Simulation summary

According to GAM, tetragonal MgPd14In (No. 123) has a D(E) averaged from about 0.4 eV below to about 0.4 eV above EF of 1.188 states/eV per atom.
At the hybrid DFT (HSE06) level, a neutral Mg-on-In antisite in Ca3Mg3In2 (P-62m) (24-atom cell, from the pure elements) (remark: doubtful: it includes the strain energy of another functional's geometry) shows a ΔEf of 0.95 eV.
According to r2SCAN+D3(BJ)-ATM, a neutral native nitrogen interstitial in rhombohedral Ti2In2N (No. 166) (relative to the pure elements, supercell of 35 atoms) (remark: doubtful: it includes the strain energy of another functional's geometry) has a ΔEf of 0.04 eV.
At the DFT (r2SCAN) level, the (0001) surface of Y2Pt6Si (R-3m) (17.3 Å film) shows a γ_surf of 0.99 J/m^2.
At the PET-OMAD-S (machine-learned potential) level, orthorhombic Hf2TiSnZn2N2 (No. 38) shows a Debye temperature ΘD from the average sound velocity of 307.3 K.
At the DFT (r2SCAN) level, a neutral selenium vacancy (site 2 of 3) in monoclinic ordered Ga2Se1.5Te1.5 (No. 8) (relative to the pure elements, supercell of 30 atoms) shows a ΔEf of 2.42 eV.
According to DFT (PBEsol), orthorhombic Sr2Ag3InBi4 (No. 21) has a unit-cell edge length a of 6.979 Å, a unit cell dimension b of 6.996 Å and a lattice parameter c of 11.85 Å.
At the optB88-vdW level, silver-site magnesium in orthorhombic AgC2N3 (No. 62) (site fraction 1/8) (remark: doubtful: it includes the strain energy of another functional's geometry) shows an energy of substitution of -1.69 eV.
At the DFT (PBEsol) level, the (11-20) surface of CsNdS2 (R-3m) (4.2 Å film) shows a ⟨dNN⟩ of 2.839 Å, a film thickness measured between the outermost atomic centers of 2.730 Å and a closest atom–atom distance of 2.638 Å.
According to PBEsol+D3, sulfur-site carbon in tetragonal GeS2 (No. 137) (site fraction 1/16) has a theoretical ε(lowest unoccupied) − ε(highest occupied) of 0.185 eV.
According to PET-OMat-S (machine-learned potential), orthorhombic Cd2HgSeTe2 (No. 36) (remark: without LO-TO splitting) has a highest Γ-point phonon frequency of 168 cm⁻¹.
At the PET-OMAD-S (machine-learned potential) level, tetragonal TaGeSb (No. 129) shows a VRH shear modulus G of 78.45 GPa, a Hill Young's modulus EH of 196.4 GPa, a single-crystal elastic constant C11 of 183.3 GPa, a single-crystal elastic constant C12 of 114.4 GPa, a single-crystal elastic constant C13 of 80.88 GPa and a single-crystal elastic constant C33 of 273.2 GPa.
According to HISS, the orthorhombic Ag3PTe4 (1 0 0) surface (No. 31) (8.7 Å thick layer) (remark: doubtful: it includes the strain energy of another functional's geometry) has a γ_surf of 0.21 J/m^2.
According to hybrid DFT (HSE06), a neutral native selenium interstitial in tetragonal La5GeSe4 (No. 87) (periodic cell with 30 atoms) has a D(E) averaged from about 0.4 eV below to about 0.4 eV above EF of 0.341 states/eV per atom.
At the PBEsol+DMFT level, orthorhombic V2Fe5Pt (No. 21) shows a largest lasting magnetic moment of any d shell in the paramagnetic regime of 1.000 Bohr magnetons, a highest instantaneous on-site magnetic moment of the d electrons of 2.049 Bohr magnetons and a mass enhancement m*/m of 2.053.
According to vdW-DF3-opt1, the orthorhombic InGeI3 (1 1 0) surface (No. 63) (12.4 Å thick layer) (remark: doubtful: the cells may differ in a second way, such as a distortion that only some of them made, so their differences needn't come from the stated change) has a conduction band minimum below the vacuum level of 4.01 eV.